Task: estimate the DFT (PBE) result for the (101) surface plane of ThCr2Si2-type SrCo2P2 (3.5 Å film) (remark: doubtful).
Answer: density of electronic states g(E) within roughly 0.2 eV on either side of the Fermi level 0.647 states/eV per atom and DOS spin polarization near E_F -53.49 %

Q: What does DFT (PBEsol) give for the (10-10) surface plane of trigonal Nb2N3 [P-3m1] (7.8 Å film)?
A: The density of electronic states g(E) within roughly 0.2 eV on either side of the Fermi level is 0.242 states/eV per atom.

Q: What does DFT (PBE) give for the (110) surface plane of tetragonal TiRhCoAl [P4mm] (8.5 Å film) (remark: doubtful)?
A: The density of electronic states g(E) within roughly 0.2 eV on either side of the Fermi level is 0.358 states/eV per atom.

Q: What does DFT (PBE) give for a (001) thin film of tellurium (Te) (about 10 Å thick, with Se for the outermost Te) (remark: doubtful)?
A: The density of electronic states g(E) within roughly 0.2 eV on either side of the Fermi level is 0.725 states/eV per atom.

Task: estimate the DFT (PBE) result for TaCu [R-3m].
Answer: density of electronic states g(E) within roughly 0.2 eV on either side of the Fermi level 0.767 states/eV per atom

Task: estimate the DFT (PBE) result for the (100) surface plane of tetragonal lutetium nickel borocarbide (LuNi2B2C) [I4/mmm] (6.9 Å film).
Answer: density of electronic states g(E) within roughly 0.2 eV on either side of the Fermi level 0.528 states/eV per atom

Q: What does DFT (PBEsol) give for the (10-10) surface of Ti2CN [R-3m] (4.3 Å film)?
A: The density of electronic states g(E) within roughly 0.2 eV on either side of the Fermi level is 0.566 states/eV per atom.

Task: estimate the DFT-LDA result for monoclinic Hf2Ta3 [C2/m].
Answer: density of electronic states g(E) within roughly 0.2 eV on either side of the Fermi level 1.318 states/eV per atom

Task: estimate the DFT (PBEsol) result for the (11-20) surface plane of rhombohedral ordered Hf0.75Zr0.25N [R-3m] (6.4 Å film).
Answer: density of electronic states g(E) within roughly 0.2 eV on either side of the Fermi level 0.436 states/eV per atom

Task: estimate the DFT-LDA result for the (001) surface plane of FeB-type titanium monosilicide [Pnma] (10.0 Å film).
Answer: density of electronic states g(E) within roughly 0.2 eV on either side of the Fermi level 0.814 states/eV per atom

Q: What does DFT (PBEsol) give for the (11-20) surface plane of rhombohedral TiNbC2 [R-3m] (9.3 Å film)?
A: The density of electronic states g(E) within roughly 0.2 eV on either side of the Fermi level is 0.361 states/eV per atom.

Task: estimate the DFT (PBE) result for a (001) film of YAs (about 12 Å thick).
Answer: density of electronic states g(E) within roughly 0.2 eV on either side of the Fermi level 0.090 states/eV per atom

Q: What does PBE+D3(BJ) give for an atomically thin sheet of monoclinic VSnS4 [C2/m] (2 layers) (remark: doubtful: the cells may differ in a second way, such as a distortion that only some of them made, so their differences needn't come from the stated change)?
A: The density of electronic states g(E) within roughly 0.2 eV on either side of the Fermi level is 0.387 states/eV per atom, the DOS spin polarization near E_F is 72.25 % and the largest local spin magnetic moment μ_spin is 0.829 Bohr magnetons.

Task: estimate the r2SCAN meta-GGA result for the (010) surface plane of hexagonal WTiSi2 [P-6m2] (8.9 Å film).
Answer: density of electronic states g(E) within roughly 0.2 eV on either side of the Fermi level 0.723 states/eV per atom

Task: estimate the rSCAN result for the (010) surface of Sn2GeSi [Cm] (11.0 Å film) (remark: doubtful).
Answer: density of electronic states g(E) within roughly 0.2 eV on either side of the Fermi level 0.310 states/eV per atom

Q: What does DFT-LDA give for cubic indium (In) [Im-3m]?
A: The density of electronic states g(E) within roughly 0.2 eV on either side of the Fermi level is 0.481 states/eV per atom and the mean Fermi speed is 14.27 10⁵ m/s.